{"compound": "Fm-3m Cu(111) on Fddd RuAl2(111)", "method": "r²SCAN+rVV10", "minimum distance across the interface d_min [Å]": 2.29, "interface dipole [eV]": 0.55}